Relaxed structures from a DFT study of these cases:
- an Al vacancy with added H near the interface of amorphous Al2O3 on amorphous InGaZnO4
- an Al vacancy near the interface of amorphous Al2O3 on amorphous InGaZnO4

They can include metastable forms and reference structures, such as a clean host or a free molecule. Learned potentials proposed many of the starting structures, and made any amorphous part.

A periodic cell (Al51Ga20In20O158Zn20, charge -1), relaxed in r2SCAN:
269
Lattice="11 0 0 0 11 0 0 0 25.6374" pbc="T T T"
O 7.596 9.49 0.209
O 0.297 9.922 0.24
Ga 8.319 3.766 0.311
In 2.58 3.943 0.482
Zn 6.964 0.257 0.681
Zn 3.573 0.532 0.67
O 5.73 7.197 0.681
In 9.428 9.095 1.047
Ga 5.699 5.299 1.081
O 8.975 5.338 1.112
In 3.587 7.509 1.079
O 1.399 7.723 1.132
O 5.842 3.218 1.179
In 10.958 6.148 1.176
O 3.844 5.385 1.295
O 3.073 2.194 1.622
O 9.098 2.663 1.594
Zn 10.998 2.884 1.633
O 3.36 9.798 1.57
O 0.413 0.965 1.738
Zn 1.484 9.649 1.848
O 0.935 4.46 2.169
O 5.816 0.273 2.327
O 8.803 10.604 2.448
O 9.644 7.55 2.522
Ga 5.81 2.102 2.578
O 6.376 5.526 2.871
Zn 8.437 5.826 2.972
Ga 10.375 0.295 3.091
O 4.277 7.677 3.088
Ga 2.821 2 3.415
Zn 8.854 2.862 3.494
O 0.403 9.719 3.49
In 4.277 9.86 3.474
O 1.038 6.701 3.681
O 7.181 2.053 3.804
O 4.575 2.643 3.878
Zn 4.965 4.662 3.971
Ga 1.318 4.855 3.961
Ga 10.733 7.975 3.962
O 2.875 0.319 4.091
In 7.378 10.904 4.123
O 9.34 4.53 4.254
Zn 2.858 7.093 4.274
In 6 7.291 4.303
O 1.617 2.979 4.357
O 6.037 9.355 4.416
O 10.106 1.452 4.491
O 3.178 5.159 4.544
O 7.912 6.863 4.953
Zn 1.603 10.174 5.044
O 2.948 8.81 5.119
Ga 5.613 2.38 5.532
O 6.117 4.173 5.527
O 8.775 10.059 5.464
Zn 0.061 2.953 5.641
O 10.635 8.099 5.756
O 6.464 0.827 5.888
O 0.807 4.886 5.867
In 8.23 4.96 5.944
O 5.003 6.785 6.115
In 2.732 3.988 6.351
In 9.77 0.525 6.514
O 4.043 2.261 6.586
In 8.647 8.222 6.573
Zn 0.242 6.503 6.734
O 0.815 10.7 6.736
In 3.818 8.256 6.948
O 9.642 2.619 6.999
Zn 2.649 0.877 7.162
O 1.408 2.499 7.171
O 9.354 6.272 7.341
Zn 5.562 5.345 7.388
O 4.035 10.356 7.353
O 1.692 7.629 7.615
In 6.24 10.777 7.629
O 6.954 8.753 7.69
O 7.37 4.433 7.766
Ga 0.774 9.242 7.916
O 3.899 4.457 7.999
O 8.318 0.392 8.08
In 8.001 2.545 8.454
O 5.988 1.895 8.611
Ga 4.295 2.683 8.586
O 10.057 9.006 8.588
In 0.173 3.019 8.795
Zn 8.437 5.56 8.998
O 4.133 8.258 9.03
O 3.228 1.125 9.16
O 10.846 1.029 9.349
O 5.852 6.008 9.274
Ga 3.828 10.146 9.312
O 1.893 9.689 9.391
O 9.368 3.857 9.574
Zn 2.22 7.521 9.601
In 6.268 8.072 9.563
O 5.688 10.366 9.71
In 9.239 10.887 9.9
Zn 1.511 0.454 10.066
O 1.57 3.84 10.068
O 8.29 7.092 10.173
Ga 9.951 7.901 10.178
O 4.377 3.373 10.394
Ga 4.633 5.223 10.402
O 0.438 6.89 10.393
Zn 6.058 1.23 10.502
O 8.055 1.56 10.529
O 3.143 6.352 10.808
Ga 2.755 2.906 11.255
O 9.753 9.423 11.265
In 8.95 3.153 11.588
In 1.153 5.283 11.623
O 1.833 1.364 11.671
O 6.064 8.246 11.674
O 3.613 9.335 11.793
Ga 4.327 7.437 11.986
O 5.129 1.131 12.106
O 5.324 5.778 12.086
Zn 7.388 6.651 12.079
O 10.782 3.559 12.332
O 8.042 4.814 12.417
Zn 5.383 10.105 12.416
O 2.712 4.115 12.623
Ga 9.947 9.215 13.15
Ga 0.889 1.025 13.191
O 8.803 7.699 13.277
Ga 2.533 9.143 13.333
O 10.198 0.108 13.458
O 7.926 2.216 13.468
Zn 4.351 4.675 13.467
O 3.305 7.384 13.503
O 0.671 8.461 13.499
Ga 6.017 1.705 13.612
O 0.444 5.646 13.609
O 5.878 3.583 13.949
O 6.405 10.717 13.935
O 1.972 10.81 13.946
Al 7.636 4.048 13.973
Al 10.987 3.982 14.099
O 0.739 2.36 14.384
Al 0.741 7.043 14.59
In 9.258 1.347 14.93
O 9.347 3.733 14.906
O 7.402 5.587 14.934
Ga 8.686 6.89 14.921
O 3.329 9.223 15.179
O 4.147 5.629 15.3
Al 3.784 7.49 15.32
O 5.294 1.495 15.435
O 5.658 7.569 15.423
O 9.063 9.512 15.366
Al 6.205 0.003 15.639
O 2.048 6.793 15.701
O 10.362 7.224 15.706
Al 2.206 10.455 15.685
O 3.064 3.4 15.813
Al 5.839 5.816 15.876
O 0.68 4.277 15.973
Al 1.402 2.538 16.093
Al 2.484 5.068 16.058
O 8.239 8.448 16.083
O 7.804 0.529 16.221
O 2.267 1.036 16.356
Al 4.666 2.86 16.372
O 0.722 9.663 16.393
O 10.557 1.95 16.624
Al 10.194 8.796 16.56
Al 9.817 3.691 16.759
O 5.812 4.203 16.755
O 5.613 9.811 16.782
Al 6.522 8.24 16.855
O 8.091 2.9 17.341
O 9.01 5.185 17.319
O 6.741 6.462 17.408
O 3.958 7.686 17.394
Al 7.363 4.501 17.601
Al 7.899 1.252 17.82
O 2.512 5.238 17.843
O 2.906 10.275 17.752
O 4.367 2.091 17.95
Al 4.31 9.321 17.855
Al 2.759 1.19 18.138
O 1.601 2.626 18.084
Al 1.246 9.67 18.107
Al 2.74 6.888 18.375
O 10.159 9.082 18.392
Al 10.917 1.82 18.607
O 10.424 3.566 18.571
O 1.397 8.016 18.605
O 6.843 8.59 18.649
O 6.508 0.579 18.673
Al 1.192 4.327 18.701
O 0.875 0.207 18.845
O 9.339 0.84 18.763
O 0.2 5.804 18.972
Al 7.264 6.856 19.138
Al 9.487 5.113 19.174
Al 10.737 7.464 19.325
O 7.475 4.828 19.366
O 8.996 6.921 19.425
Al 5.177 1.598 19.473
Al 9.516 10.317 19.605
O 4.623 9.379 19.655
Al 6.437 10.018 19.778
O 3.405 0.968 19.884
O 3.456 6.767 19.989
O 5.979 6.472 20.349
O 0.482 1.924 20.449
O 1.933 4.251 20.382
O 6.037 2.858 20.48
O 8.049 10.19 20.506
Al 1 0.216 20.71
Al 6.212 4.693 20.768
Al 4.867 7.809 20.76
O 2.141 9.804 20.841
O 5.616 0.404 20.896
O 9.794 4.755 20.935
Al 3.825 10.553 20.93
O 0.156 7.543 21.037
O 10.498 10.321 21.036
Al 2.981 5.496 21.101
Al 1.319 3.007 21.488
O 6.232 8.824 21.484
O 4.42 4.61 21.661
Al 6.633 1.706 21.822
Al 0.075 5.813 21.804
Al 1.722 8.202 21.791
O 3.638 8.244 22.038
Al 7.632 9.645 22.135
O 1.838 6.291 22.186
O 8.302 2.365 22.252
O 7.223 4.887 22.31
Al 8.908 4.22 22.378
O 1.014 0.477 22.526
O 2.717 2.465 22.51
O 0.437 3.973 22.641
O 3.902 10.954 22.756
Al 4.174 3.383 22.915
Al 10.636 10.241 22.852
O 7.038 0.127 23.023
O 9.097 9.09 22.987
O 5.641 2.415 23.139
O 9.818 5.958 23.098
Al 2.489 0.858 23.303
O 0.812 8.889 23.284
Al 6.609 5.766 23.723
O 5.057 6.455 23.651
Al 4.173 7.919 23.659
Al 5.387 10.843 23.736
Al 9.3 7.475 23.765
Al 8.717 1.727 23.873
O 10.019 0.538 24.178
O 9.325 3.558 24.217
O 7.607 7.175 24.207
Al 0.109 3.946 24.334
O 5.381 9.14 24.264
O 4.078 3.486 24.683
O 2.847 8.05 24.775
O 2.164 0.534 24.961
Al 5.728 2.65 25.029
Al 1.065 8.405 25.018
O 6.712 4.613 25.111
O 5.215 0.818 25.224
O 7.519 1.96 25.185
O 1.002 5.159 25.219
O 10.289 7.676 25.227
Al 6.575 8.226 25.211
O 0.604 2.581 25.339
Al 0.459 0.748 25.498

A periodic cell (Al51Ga20In20O158Zn20, charge -1), relaxed in r2SCAN:
269
Lattice="11 0 0 0 11 0 0 0 25.6374" pbc="T T T"
O 7.589 9.479 0.241
O 0.284 9.912 0.246
Ga 8.293 3.741 0.295
In 2.576 3.944 0.491
Zn 6.878 0.233 0.635
Zn 3.599 0.522 0.699
O 5.73 7.176 0.667
Ga 5.698 5.289 1.086
O 8.978 5.322 1.052
In 10.959 6.129 1.146
In 3.595 7.514 1.084
O 1.398 7.705 1.124
In 9.423 9.091 1.091
O 5.871 3.229 1.178
O 3.841 5.388 1.316
O 3.084 2.202 1.621
O 9.063 2.656 1.593
Zn 10.967 2.874 1.631
O 3.364 9.759 1.566
O 0.411 0.96 1.735
Zn 1.494 9.634 1.833
O 5.663 0.308 2.192
O 0.919 4.446 2.171
O 9.681 7.504 2.528
Ga 5.815 2.086 2.564
O 8.851 10.519 2.599
O 6.412 5.547 2.874
Zn 8.458 5.777 2.911
Ga 10.429 0.296 3.131
O 4.374 7.706 3.092
Ga 2.88 2.002 3.417
In 4.382 9.893 3.432
Zn 8.847 2.825 3.507
O 0.455 9.701 3.496
O 1.126 6.689 3.683
O 7.161 1.978 3.823
O 4.623 2.669 3.883
Ga 10.799 7.936 3.947
Zn 5.016 4.69 4.006
Ga 1.341 4.834 3.959
O 2.957 0.321 4.096
O 9.298 4.533 4.218
Zn 2.945 7.096 4.273
In 6.112 7.356 4.288
O 1.666 2.958 4.359
O 6.173 9.438 4.381
In 7.607 10.937 4.379
O 10.078 1.49 4.456
O 3.211 5.157 4.557
O 7.983 6.93 5.032
Zn 1.677 10.144 5.004
O 3.053 8.814 5.122
Ga 5.71 2.368 5.515
O 6.184 4.175 5.541
Zn 0.083 2.781 5.633
O 10.726 8.07 5.739
O 0.792 4.816 5.842
O 8.921 10.16 5.809
In 8.283 4.999 5.943
O 6.652 0.913 6.062
O 5.109 6.775 6.084
In 2.744 3.96 6.321
O 4.103 2.258 6.541
Zn 0.325 6.462 6.693
In 8.766 8.222 6.668
O 0.99 10.669 6.746
In 3.97 8.261 6.924
In 9.934 0.412 7.112
Zn 2.746 0.842 7.077
O 9.695 2.542 7.114
O 1.451 2.469 7.163
O 4.191 10.349 7.343
Zn 5.626 5.319 7.356
O 9.455 6.237 7.362
O 1.835 7.55 7.561
O 7.005 8.763 7.743
O 7.444 4.449 7.779
Ga 0.914 9.149 7.831
In 6.373 10.809 7.776
O 3.939 4.456 7.973
O 10.177 8.926 8.419
O 8.349 0.38 8.522
In 8.005 2.574 8.55
Ga 4.316 2.679 8.519
O 5.996 1.916 8.64
In 0.201 3.068 8.767
Zn 8.554 5.543 9.01
O 4.2 8.255 9.03
O 3.266 1.135 9.068
O 10.865 0.996 9.247
O 5.894 6.006 9.254
O 1.957 9.686 9.341
Ga 3.864 10.149 9.26
Zn 2.273 7.507 9.542
In 6.324 8.063 9.579
O 9.424 3.855 9.658
O 5.643 10.425 9.84
Zn 1.573 0.497 9.958
O 1.596 3.948 10.001
Ga 9.984 7.981 10.047
O 8.343 7.089 10.177
O 0.466 6.951 10.331
O 4.439 3.362 10.381
Ga 4.667 5.224 10.35
In 9.311 0.283 10.505
Zn 5.935 1.35 10.557
O 7.858 1.827 10.686
O 3.182 6.359 10.774
Ga 2.761 3.036 11.17
O 9.804 9.411 11.248
O 2.04 1.411 11.558
In 1.141 5.395 11.619
In 9.041 3.169 11.739
O 6.003 8.282 11.674
O 3.522 9.333 11.795
Ga 4.29 7.476 11.93
O 5.377 5.816 12.035
Zn 7.401 6.529 12.037
O 5.203 1.031 12.274
O 10.9 3.726 12.283
Zn 5.313 10.094 12.348
O 10.06 1.097 12.381
O 2.741 4.219 12.56
O 8.068 4.798 12.598
Ga 0.846 1.227 12.92
Ga 9.905 8.977 13.065
O 8.368 7.872 13.203
Ga 2.365 9.123 13.247
O 0.635 8.271 13.291
Zn 4.28 4.894 13.463
O 3.35 7.364 13.488
O 0.515 5.641 13.646
Ga 5.875 1.948 13.666
O 7.74 2.195 13.697
O 1.522 10.751 13.79
O 5.769 3.757 13.895
Al 0.026 4.008 14.093
O 6.309 10.107 14.13
Al 7.656 4.033 14.15
O 0.776 2.373 14.319
Ga 7.186 8.5 14.427
O 9.571 10.141 14.457
Al 0.568 7.046 14.631
In 9.292 1.237 14.8
O 9.402 3.673 14.837
O 3.055 9.242 15.084
Al 3.605 7.519 15.313
O 5.796 7.538 15.336
O 5.306 1.452 15.397
O 4.074 5.695 15.35
O 7.239 5.057 15.514
Al 1.877 10.472 15.549
O 10.228 7.526 15.556
O 1.937 6.774 15.676
Al 6.186 10.931 15.718
O 3.022 3.386 15.782
O 0.645 4.248 15.971
Al 2.398 5.048 16.046
Al 5.697 5.767 16.048
Al 9.777 9.122 15.968
Al 1.37 2.495 16.062
O 8.012 8.765 16.133
O 7.814 0.457 16.205
O 2.234 0.985 16.277
Al 4.55 2.775 16.44
O 0.405 9.833 16.367
O 10.535 1.905 16.557
Al 9.812 3.635 16.677
O 5.517 9.746 16.845
O 5.545 4.144 17.005
Al 6.593 8.234 17.027
O 8.056 2.881 17.221
O 9.045 5.128 17.349
O 3.882 7.663 17.269
Al 7.316 4.5 17.425
O 6.568 6.462 17.513
O 2.706 10.168 17.742
Al 7.883 1.242 17.791
O 2.436 5.22 17.82
Al 4.155 9.3 17.842
O 4.258 1.873 17.916
O 1.557 2.584 18.042
Al 2.612 1.03 18.137
Al 0.94 9.614 18.054
Al 2.673 6.877 18.32
O 10.381 3.536 18.535
O 1.317 7.96 18.51
Al 10.88 1.794 18.602
O 10.165 9.138 18.597
O 6.487 0.571 18.653
Al 1.163 4.282 18.703
O 0.852 0.225 18.834
O 9.298 0.862 18.776
O 6.857 8.553 18.777
O 0.169 5.752 19.087
Al 9.434 5.056 19.2
Al 7.219 6.778 19.194
O 7.439 4.782 19.297
Al 10.67 7.475 19.27
O 8.959 6.854 19.421
Al 5.101 1.536 19.462
O 4.566 9.343 19.628
Al 9.461 10.35 19.675
Al 6.394 10.007 19.797
O 3.302 0.909 19.911
O 3.448 6.75 19.914
O 0.453 1.931 20.448
O 1.951 4.196 20.351
O 5.955 6.426 20.405
O 5.978 2.81 20.452
O 7.984 10.256 20.558
Al 0.985 0.217 20.713
Al 6.178 4.635 20.736
Al 4.843 7.785 20.743
O 5.545 0.37 20.876
O 9.728 4.694 20.948
O 2.071 9.761 20.853
Al 3.756 10.492 20.933
Al 2.965 5.483 21.038
O 0.094 7.534 21.015
O 10.448 10.397 21.096
Al 1.327 2.983 21.489
O 6.187 8.816 21.489
O 4.386 4.598 21.636
Al 6.587 1.671 21.807
Al 0.025 5.784 21.767
Al 1.669 8.193 21.781
O 3.608 8.213 22.017
O 1.796 6.287 22.097
O 8.261 2.326 22.242
Al 7.592 9.631 22.153
O 7.185 4.849 22.293
Al 8.848 4.162 22.386
O 1.017 0.485 22.539
O 2.714 2.458 22.527
O 0.449 3.982 22.618
O 3.863 10.911 22.753
Al 4.157 3.397 22.914
Al 10.616 10.256 22.875
O 6.985 0.114 23.021
O 9.065 9.085 22.997
O 5.621 2.427 23.117
O 9.801 5.955 23.083
Al 2.487 0.854 23.324
O 0.775 8.872 23.283
O 5.03 6.434 23.636
Al 4.155 7.903 23.643
Al 6.585 5.755 23.699
Al 5.345 10.815 23.723
Al 9.288 7.468 23.766
Al 8.694 1.702 23.863
O 10.002 0.527 24.187
O 9.314 3.532 24.185
O 7.587 7.164 24.19
Al 0.102 3.933 24.311
O 5.368 9.12 24.27
O 4.073 3.504 24.685
O 2.831 8.036 24.763
O 2.167 0.528 24.985
Al 5.719 2.66 25.008
Al 1.05 8.395 25.018
O 6.699 4.599 25.084
O 5.18 0.83 25.173
O 7.498 1.946 25.17
O 1.005 5.143 25.199
O 10.269 7.672 25.235
Al 6.575 8.214 25.211
O 0.581 2.574 25.332
Al 0.458 0.742 25.508

A periodic cell (Al51Ga20In20O158Zn20, net moment 1 μB), relaxed in r2SCAN:
269
Lattice="11 0 0 0 11 0 0 0 25.6374" pbc="T T T"
O 7.593 9.493 0.242
Ga 8.289 3.744 0.339
O 0.292 9.937 0.264
In 2.576 3.957 0.512
O 5.721 7.183 0.643
Zn 6.916 0.246 0.686
Zn 3.556 0.545 0.687
Ga 5.704 5.304 1.095
O 8.987 5.323 1.079
In 3.596 7.525 1.069
O 1.413 7.732 1.122
In 9.431 9.11 1.088
O 5.888 3.232 1.19
In 10.968 6.154 1.163
O 3.85 5.398 1.319
O 3.102 2.209 1.636
O 9.07 2.653 1.629
O 3.375 9.802 1.576
Zn 10.972 2.899 1.659
O 0.411 0.983 1.768
Zn 1.501 9.649 1.849
O 0.938 4.467 2.174
O 5.812 0.293 2.33
O 9.68 7.527 2.524
Ga 5.833 2.11 2.589
O 8.837 10.571 2.553
O 6.417 5.553 2.872
Zn 8.47 5.799 2.943
Ga 10.414 0.303 3.15
O 4.359 7.707 3.077
Ga 2.877 2.019 3.434
Zn 8.881 2.833 3.547
O 0.444 9.716 3.497
In 4.339 9.888 3.464
O 1.113 6.707 3.671
O 7.176 2.058 3.857
O 4.625 2.681 3.894
Zn 5.017 4.696 3.995
Ga 1.356 4.862 3.964
Ga 10.787 7.955 3.951
O 2.941 0.345 4.127
O 9.36 4.539 4.235
Zn 2.931 7.112 4.259
In 6.089 7.34 4.298
In 7.476 10.93 4.253
O 1.655 2.991 4.35
O 10.111 1.453 4.546
O 6.094 9.409 4.451
O 3.225 5.178 4.559
O 7.981 6.914 5.001
Zn 1.651 10.166 5.024
O 3.023 8.83 5.108
Ga 5.734 2.402 5.523
O 6.188 4.217 5.546
Zn 0.125 2.889 5.646
O 8.839 10.113 5.642
O 10.716 8.098 5.739
O 0.843 4.878 5.868
In 8.311 5.001 5.945
O 6.654 0.918 6.029
O 5.091 6.795 6.101
In 2.788 4.026 6.357
O 4.134 2.314 6.56
In 8.754 8.239 6.642
Zn 0.335 6.516 6.72
O 0.92 10.727 6.735
In 9.845 0.505 6.769
In 3.946 8.294 6.916
Zn 2.753 0.893 7.069
O 9.725 2.618 7.074
O 1.494 2.516 7.162
O 4.185 10.386 7.316
Zn 5.653 5.346 7.35
O 9.451 6.257 7.354
O 1.821 7.63 7.571
O 7.026 8.79 7.748
O 7.452 4.446 7.774
In 6.401 10.831 7.753
Ga 0.878 9.231 7.857
O 3.979 4.491 8.026
O 8.437 0.413 8.388
O 10.156 8.911 8.424
In 8.053 2.574 8.525
Ga 4.355 2.696 8.539
O 6.037 1.926 8.644
In 0.247 3.077 8.77
Zn 8.544 5.551 8.993
O 4.211 8.298 9.021
O 3.295 1.159 9.069
O 5.919 6.037 9.24
Ga 3.883 10.194 9.227
O 1.966 9.729 9.345
O 10.925 1.085 9.37
Zn 2.285 7.562 9.55
O 9.458 3.877 9.627
In 6.33 8.095 9.577
O 5.667 10.452 9.827
Zn 1.623 0.529 10.003
O 1.665 3.949 10
Ga 9.99 7.948 10.021
O 8.349 7.072 10.183
Ga 4.668 5.242 10.306
O 0.487 6.95 10.326
In 9.357 0.244 10.419
O 4.477 3.374 10.404
Zn 5.982 1.364 10.568
O 7.928 1.783 10.646
O 3.202 6.385 10.765
Ga 2.801 3.038 11.204
O 9.803 9.39 11.216
O 2.128 1.399 11.618
In 1.165 5.382 11.585
In 9.132 3.141 11.662
O 6.028 8.306 11.67
O 3.529 9.33 11.82
Ga 4.321 7.487 11.928
O 5.409 5.819 12.006
Zn 7.43 6.48 11.993
O 0 3.624 12.231
O 5.196 1.08 12.276
Zn 5.312 10.123 12.328
O 10.063 1.028 12.457
O 8.091 4.721 12.532
O 2.777 4.244 12.589
Ga 0.876 1.204 12.923
Ga 9.924 8.947 13.008
O 8.431 7.78 13.211
O 0.645 8.249 13.296
Ga 2.386 9.11 13.272
Zn 4.332 4.934 13.453
O 3.393 7.342 13.497
O 0.403 5.622 13.575
Ga 5.824 2.005 13.684
O 7.68 2.127 13.659
O 1.521 10.721 13.827
Al 0.069 3.95 14.035
O 5.84 3.832 14.059
Al 7.715 3.941 14.067
O 6.321 10.04 14.096
O 0.853 2.357 14.311
Ga 7.221 8.449 14.392
O 9.572 10.034 14.449
Al 0.572 6.992 14.58
In 9.263 1.123 14.666
O 9.419 3.52 14.721
O 3.057 9.21 15.113
O 5.863 7.444 15.304
Al 3.615 7.48 15.319
O 5.261 1.398 15.383
O 4.106 5.665 15.39
O 7.555 5.173 15.454
O 1.94 6.719 15.613
Al 1.874 10.441 15.586
O 10.303 7.447 15.659
Al 6.166 10.877 15.661
O 3.007 3.356 15.805
O 0.613 4.239 15.917
Al 2.4 5.018 16.036
Al 5.769 5.688 16.022
Al 9.784 9.072 15.974
O 7.803 0.368 16.147
Al 1.337 2.481 16.055
O 8.042 8.656 16.123
O 2.195 0.969 16.321
Al 4.515 2.703 16.434
O 0.398 9.776 16.399
O 10.5 1.862 16.524
Al 9.699 3.522 16.553
O 8.505 5.088 16.605
O 5.52 9.685 16.8
O 5.599 4.059 16.917
Al 6.587 8.174 16.998
O 7.997 2.761 17.223
O 3.874 7.65 17.259
O 6.505 6.393 17.525
Al 7.852 1.108 17.747
Al 7.181 4.233 17.663
O 2.442 5.219 17.807
Al 4.156 9.288 17.823
O 2.693 10.143 17.761
O 4.212 1.878 17.952
O 1.465 2.614 18.042
Al 0.936 9.583 18.101
Al 2.56 1.014 18.167
Al 2.706 6.862 18.341
O 10.162 3.629 18.362
O 1.32 7.908 18.529
O 6.439 0.511 18.631
Al 10.804 1.823 18.552
Al 1.203 4.294 18.711
O 6.876 8.516 18.75
O 10.18 9.098 18.659
O 0.827 0.245 18.814
O 9.272 0.821 18.75
O 0.171 5.678 19.142
Al 7.228 6.759 19.152
O 7.537 4.685 19.333
O 8.978 6.728 19.256
Al 10.686 7.42 19.3
Al 9.473 4.982 19.401
Al 5.063 1.485 19.488
O 4.57 9.306 19.609
Al 9.454 10.333 19.69
Al 6.382 9.965 19.795
O 3.264 0.862 19.938
O 3.487 6.71 19.927
O 0.398 1.995 20.403
O 1.994 4.176 20.355
O 5.99 6.366 20.373
O 5.967 2.789 20.451
O 7.969 10.245 20.553
Al 0.962 0.259 20.689
Al 4.869 7.747 20.737
Al 6.142 4.605 20.824
O 2.004 9.749 20.825
O 5.532 0.336 20.88
Al 3.718 10.407 20.962
O 9.762 4.632 21.071
Al 2.973 5.471 21.072
O 0.038 7.502 21.054
O 10.425 10.451 21.107
Al 1.321 2.978 21.494
O 6.218 8.763 21.458
O 4.402 4.585 21.669
Al 6.581 1.634 21.823
Al 1.617 8.198 21.771
Al 0.061 5.785 21.86
O 3.624 8.299 21.973
O 1.834 6.32 22.119
Al 7.586 9.62 22.157
O 8.239 2.327 22.275
O 7.173 4.851 22.333
O 1.009 0.543 22.504
O 2.726 2.454 22.514
Al 8.82 4.153 22.474
O 0.54 4.016 22.663
O 3.852 10.908 22.773
Al 4.154 3.376 22.941
Al 10.612 10.286 22.876
O 6.969 0.102 23.02
O 9.064 9.096 23
O 5.61 2.391 23.135
O 9.807 5.949 23.147
Al 2.477 0.863 23.313
O 0.777 8.913 23.285
O 5.02 6.473 23.572
Al 4.148 7.948 23.614
Al 6.566 5.784 23.727
Al 9.288 7.484 23.783
Al 5.336 10.841 23.753
Al 8.701 1.707 23.889
O 10.014 0.541 24.198
O 9.33 3.528 24.206
O 7.583 7.184 24.195
Al 0.119 3.954 24.34
O 5.372 9.137 24.261
O 4.077 3.497 24.704
O 2.835 8.069 24.749
O 2.147 0.545 24.972
Al 5.721 2.655 25.035
Al 1.056 8.428 25.021
O 6.696 4.616 25.098
O 5.192 0.825 25.232
O 7.506 1.954 25.191
O 1.015 5.169 25.22
O 10.278 7.698 25.243
Al 6.574 8.241 25.213
O 0.587 2.594 25.363
Al 0.453 0.764 25.535
